gas-phase reaction MoCl(OH)4 → MoCl(OH)3 + OH by a collision-limit estimate on PBE0-D3(BJ) (remark: not checked against measurements) => log10 of the upper limit to the high-pressure-limit rate constant (s⁻¹) at 200 °C -15.0, log10 of the upper limit to the high-pressure-limit rate constant (s⁻¹) at 300 °C -9.2, log10 of the upper limit to the high-pressure-limit rate constant (s⁻¹) at 400 °C -5.2
gas-phase reaction CoCl2(NCMe) → CoCl2 + MeCN, NCMe: acetonitrile by a collision-limit estimate on PBE0-D3(BJ) (remark: not checked against measurements) => log10 of the upper limit to the high-pressure-limit rate constant (s⁻¹) at 200 °C 6.3, log10 of the upper limit to the high-pressure-limit rate constant (s⁻¹) at 300 °C 8.0, log10 of the upper limit to the high-pressure-limit rate constant (s⁻¹) at 400 °C 9.1
gas-phase reaction GeH3(nPr) → GeH3 + nPr by a collision-limit estimate on CCSD(T)//PBE0-D3(BJ) (remark: not checked against measurements) => log10 of the upper limit to the high-pressure-limit rate constant (s⁻¹) at 200 °C -15.9, log10 of the upper limit to the high-pressure-limit rate constant (s⁻¹) at 300 °C -9.8, log10 of the upper limit to the high-pressure-limit rate constant (s⁻¹) at 400 °C -5.5
the gas-phase reaction RhCp(C4H6) → RhCp + butadiene, C4H6: butadiene by a collision-limit estimate on ωB97M(2)//PBE0-D3(BJ) (remark: not checked against measurements) => log10 of the upper limit to the high-pressure-limit rate constant (s⁻¹) at 200 °C -20.0, log10 of the upper limit to the high-pressure-limit rate constant (s⁻¹) at 300 °C -13.0, log10 of the upper limit to the high-pressure-limit rate constant (s⁻¹) at 400 °C -8.1
gas-phase reaction BMe2(SMe) → BMe2 + SMe by a collision-limit estimate on CCSD(T)//PBE0-D3(BJ) (remark: not checked against measurements) => log10 of the upper limit to the high-pressure-limit rate constant (s⁻¹) at 200 °C -29.8, log10 of the upper limit to the high-pressure-limit rate constant (s⁻¹) at 300 °C -21.3, log10 of the upper limit to the high-pressure-limit rate constant (s⁻¹) at 400 °C -15.3
gas-phase reaction ZnMe(NSi2H6) → ZnMe + NSi2H6, NSi2H6: disilylamido by a collision-limit estimate on PBE0-D3(BJ) (remark: not checked against measurements) => log10 of the upper limit to the high-pressure-limit rate constant (s⁻¹) at 200 °C -23.6, log10 of the upper limit to the high-pressure-limit rate constant (s⁻¹) at 300 °C -16.2, log10 of the upper limit to the high-pressure-limit rate constant (s⁻¹) at 400 °C -11.0
the gas-phase reaction WCl5(NH3) → WCl5 + NH3 by a collision-limit estimate on ωB97M-V//PBE0-D3(BJ) (remark: not checked against measurements; spin-orbit coupling is treated only roughly) => log10 of the upper limit to the high-pressure-limit rate constant (s⁻¹) at 200 °C 4.3, log10 of the upper limit to the high-pressure-limit rate constant (s⁻¹) at 300 °C 6.4, log10 of the upper limit to the high-pressure-limit rate constant (s⁻¹) at 400 °C 7.9
the gas-phase reaction Be(OH)2 → Be(OH) + OH by a collision-limit estimate on ωB97M-V//PBE0-D3(BJ) (remark: not checked against measurements) => log10 of the upper limit to the high-pressure-limit rate constant (s⁻¹) at 200 °C -46.8, log10 of the upper limit to the high-pressure-limit rate constant (s⁻¹) at 300 °C -35.6, log10 of the upper limit to the high-pressure-limit rate constant (s⁻¹) at 400 °C -27.8
the gas-phase reaction SiF3(OtBu) → SiF3 + OtBu by a collision-limit estimate on r2SCAN-D4//PBE0-D3(BJ) (remark: not checked against measurements) => log10 of the upper limit to the high-pressure-limit rate constant (s⁻¹) at 200 °C -36.0, log10 of the upper limit to the high-pressure-limit rate constant (s⁻¹) at 300 °C -26.3, log10 of the upper limit to the high-pressure-limit rate constant (s⁻¹) at 400 °C -19.5
gas-phase reaction [IrCl(cod)]2 → 2 IrCl(cod), cod: 1,5-cyclooctadiene by a collision-limit estimate on ωB97M(2)//PBE0-D3(BJ) (remark: not checked against measurements) => log10 of the upper limit to the high-pressure-limit rate constant (s⁻¹) at 200 °C -8.5, log10 of the upper limit to the high-pressure-limit rate constant (s⁻¹) at 300 °C -3.3, log10 of the upper limit to the high-pressure-limit rate constant (s⁻¹) at 400 °C 0.3
gas-phase reaction SiCl3(OMe) → SiCl2(OMe) + Cl by a collision-limit estimate on PBE0-D3(BJ) (remark: not checked against measurements) => log10 of the upper limit to the high-pressure-limit rate constant (s⁻¹) at 200 °C -32.9, log10 of the upper limit to the high-pressure-limit rate constant (s⁻¹) at 300 °C -24.1, log10 of the upper limit to the high-pressure-limit rate constant (s⁻¹) at 400 °C -17.9
gas-phase reaction WCl5(NHtBu) → WCl5 + NHtBu by a collision-limit estimate on PBE0-D3(BJ) (remark: not checked against measurements; spin-orbit coupling is treated only roughly) => log10 of the upper limit to the high-pressure-limit rate constant (s⁻¹) at 200 °C -2.7, log10 of the upper limit to the high-pressure-limit rate constant (s⁻¹) at 300 °C 1.2, log10 of the upper limit to the high-pressure-limit rate constant (s⁻¹) at 400 °C 3.9
gas-phase reaction PH2(OSiMe3) → PH2 + OSiMe3 by a collision-limit estimate on ωB97M(2)//PBE0-D3(BJ) (remark: not checked against measurements) => log10 of the upper limit to the high-pressure-limit rate constant (s⁻¹) at 200 °C -24.6, log10 of the upper limit to the high-pressure-limit rate constant (s⁻¹) at 300 °C -17.1, log10 of the upper limit to the high-pressure-limit rate constant (s⁻¹) at 400 °C -11.8
gas-phase reaction TaCl4(OiPr) → TaCl3(OiPr) + Cl by a collision-limit estimate on r2SCAN-D4//PBE0-D3(BJ) (remark: not checked against measurements) => log10 of the upper limit to the high-pressure-limit rate constant (s⁻¹) at 200 °C -25.2, log10 of the upper limit to the high-pressure-limit rate constant (s⁻¹) at 300 °C -17.8, log10 of the upper limit to the high-pressure-limit rate constant (s⁻¹) at 400 °C -12.5
the gas-phase reaction Ni(MeCp)2 → Ni(MeCp) + MeCp by a collision-limit estimate on ωB97M-V//PBE0-D3(BJ) (remark: not checked against measurements; unsure, as CCSD(T) disagrees) => log10 of the upper limit to the high-pressure-limit rate constant (s⁻¹) at 200 °C -16.8, log10 of the upper limit to the high-pressure-limit rate constant (s⁻¹) at 300 °C -10.4, log10 of the upper limit to the high-pressure-limit rate constant (s⁻¹) at 400 °C -5.9
the gas-phase reaction [GaMe2(NH2)]2 → 2 GaMe2(NH2) by a collision-limit estimate on r2SCAN-D4//PBE0-D3(BJ) (remark: not checked against measurements) => log10 of the upper limit to the high-pressure-limit rate constant (s⁻¹) at 200 °C 0.1, log10 of the upper limit to the high-pressure-limit rate constant (s⁻¹) at 300 °C 3.7, log10 of the upper limit to the high-pressure-limit rate constant (s⁻¹) at 400 °C 6.2
the gas-phase reaction MoO(NEtMe)4 → MoO(NEtMe)3 + NEtMe by a collision-limit estimate on r2SCAN-D4//PBE0-D3(BJ) (remark: not checked against measurements) => log10 of the upper limit to the high-pressure-limit rate constant (s⁻¹) at 200 °C 4.5, log10 of the upper limit to the high-pressure-limit rate constant (s⁻¹) at 300 °C 7.5, log10 of the upper limit to the high-pressure-limit rate constant (s⁻¹) at 400 °C 9.5
gas-phase reaction Ir(allyl)(C2H4)2 → Ir(C2H4)2 + allyl by a collision-limit estimate on ωB97M-V//PBE0-D3(BJ) (remark: not checked against measurements) => log10 of the upper limit to the high-pressure-limit rate constant (s⁻¹) at 200 °C -8.8, log10 of the upper limit to the high-pressure-limit rate constant (s⁻¹) at 300 °C -3.8, log10 of the upper limit to the high-pressure-limit rate constant (s⁻¹) at 400 °C -0.4
gas-phase reaction [SnF4]2 → 2 SnF4 by a collision-limit estimate on CCSD(T)//PBE0-D3(BJ) (remark: not checked against measurements) => log10 of the upper limit to the high-pressure-limit rate constant (s⁻¹) at 200 °C 9.7, log10 of the upper limit to the high-pressure-limit rate constant (s⁻¹) at 300 °C 11.1, log10 of the upper limit to the high-pressure-limit rate constant (s⁻¹) at 400 °C 12.1
gas-phase reaction MoOBr4 → MoOBr3 + Br by a collision-limit estimate on ωB97M(2)//PBE0-D3(BJ) (remark: not checked against measurements) => log10 of the upper limit to the high-pressure-limit rate constant (s⁻¹) at 200 °C 2.6, log10 of the upper limit to the high-pressure-limit rate constant (s⁻¹) at 300 °C 5.2, log10 of the upper limit to the high-pressure-limit rate constant (s⁻¹) at 400 °C 7.0
the gas-phase reaction BMe2Et → BMeEt + Me by a collision-limit estimate on ωB97M(2)//PBE0-D3(BJ) (remark: not checked against measurements) => log10 of the upper limit to the high-pressure-limit rate constant (s⁻¹) at 200 °C -29.3, log10 of the upper limit to the high-pressure-limit rate constant (s⁻¹) at 300 °C -20.9, log10 of the upper limit to the high-pressure-limit rate constant (s⁻¹) at 400 °C -15.0
gas-phase reaction AlH2(NEtMe) → AlH2 + NEtMe by a collision-limit estimate on CCSD(T)//PBE0-D3(BJ) (remark: not checked against measurements) => log10 of the upper limit to the high-pressure-limit rate constant (s⁻¹) at 200 °C -25.3, log10 of the upper limit to the high-pressure-limit rate constant (s⁻¹) at 300 °C -17.6, log10 of the upper limit to the high-pressure-limit rate constant (s⁻¹) at 400 °C -12.3
gas-phase reaction Si(NEt2)(OMe)3 → Si(NEt2)(OMe)2 + OMe by a collision-limit estimate on ωB97M-V//PBE0-D3(BJ) (remark: not checked against measurements) => log10 of the upper limit to the high-pressure-limit rate constant (s⁻¹) at 200 °C -37.2, log10 of the upper limit to the high-pressure-limit rate constant (s⁻¹) at 300 °C -27.3, log10 of the upper limit to the high-pressure-limit rate constant (s⁻¹) at 400 °C -20.3
gas-phase reaction GeMe2(NH2)2 → GeMe2(NH2) + NH2 by a collision-limit estimate on CCSD(T)//PBE0-D3(BJ) (remark: not checked against measurements) => log10 of the upper limit to the high-pressure-limit rate constant (s⁻¹) at 200 °C -21.9, log10 of the upper limit to the high-pressure-limit rate constant (s⁻¹) at 300 °C -14.9, log10 of the upper limit to the high-pressure-limit rate constant (s⁻¹) at 400 °C -9.9
the gas-phase reaction SbMe2(OH) → SbMe2 + OH by a collision-limit estimate on PBE0-D3(BJ) (remark: not checked against measurements) => log10 of the upper limit to the high-pressure-limit rate constant (s⁻¹) at 200 °C -19.4, log10 of the upper limit to the high-pressure-limit rate constant (s⁻¹) at 300 °C -13.0, log10 of the upper limit to the high-pressure-limit rate constant (s⁻¹) at 400 °C -8.5
gas-phase reaction [Li(OH)]2 → 2 Li(OH) by a collision-limit estimate on PBE0-D3(BJ) (remark: not checked against measurements) => log10 of the upper limit to the high-pressure-limit rate constant (s⁻¹) at 200 °C -11.2, log10 of the upper limit to the high-pressure-limit rate constant (s⁻¹) at 300 °C -6.3, log10 of the upper limit to the high-pressure-limit rate constant (s⁻¹) at 400 °C -2.9
gas-phase reaction [AlCl2(OEt)]2 → 2 AlCl2(OEt) by a collision-limit estimate on ωB97M-V//PBE0-D3(BJ) (remark: not checked against measurements) => log10 of the upper limit to the high-pressure-limit rate constant (s⁻¹) at 200 °C -11.5, log10 of the upper limit to the high-pressure-limit rate constant (s⁻¹) at 300 °C -5.8, log10 of the upper limit to the high-pressure-limit rate constant (s⁻¹) at 400 °C -1.8
gas-phase reaction ScCl3(CO) → ScCl3 + CO by a collision-limit estimate on CCSD(T)//PBE0-D3(BJ) (remark: not checked against measurements) => log10 of the upper limit to the high-pressure-limit rate constant (s⁻¹) at 200 °C 9.3, log10 of the upper limit to the high-pressure-limit rate constant (s⁻¹) at 300 °C 10.6, log10 of the upper limit to the high-pressure-limit rate constant (s⁻¹) at 400 °C 11.5
gas-phase reaction Sr(OAc)2 → Sr(OAc) + OAc by a collision-limit estimate on r2SCAN-D4//PBE0-D3(BJ) (remark: not checked against measurements) => log10 of the upper limit to the high-pressure-limit rate constant (s⁻¹) at 200 °C -35.6, log10 of the upper limit to the high-pressure-limit rate constant (s⁻¹) at 300 °C -26.0, log10 of the upper limit to the high-pressure-limit rate constant (s⁻¹) at 400 °C -19.2
the gas-phase reaction Fe(PF3)5 → Fe(PF3)4 + PF3 by a collision-limit estimate on ωB97M-V//PBE0-D3(BJ) (remark: not checked against measurements) => log10 of the upper limit to the high-pressure-limit rate constant (s⁻¹) at 200 °C 4.5, log10 of the upper limit to the high-pressure-limit rate constant (s⁻¹) at 300 °C 7.4, log10 of the upper limit to the high-pressure-limit rate constant (s⁻¹) at 400 °C 9.4
gas-phase reaction AgCl → Ag + Cl by a collision-limit estimate on ωB97M-V//PBE0-D3(BJ) (remark: not checked against measurements) => log10 of the upper limit to the high-pressure-limit rate constant (s⁻¹) at 200 °C -21.4, log10 of the upper limit to the high-pressure-limit rate constant (s⁻¹) at 300 °C -15.1, log10 of the upper limit to the high-pressure-limit rate constant (s⁻¹) at 400 °C -10.7
gas-phase reaction PtI4 → PtI3 + I by a collision-limit estimate on ωB97M(2)//PBE0-D3(BJ) (remark: not checked against measurements; the program warned about an electronic state; a species has a lower, rearranged form) => log10 of the upper limit to the high-pressure-limit rate constant (s⁻¹) at 200 °C 3.1, log10 of the upper limit to the high-pressure-limit rate constant (s⁻¹) at 300 °C 5.5, log10 of the upper limit to the high-pressure-limit rate constant (s⁻¹) at 400 °C 7.2